Calculated properties

clausthalite (PbSe), substitutional P on the Pb site
functional: r2SCAN+rVV10
d_min(P–Se), q = +1: 2.33 Å
off-centre displacement of the P atom at charge +1: 0.53 Å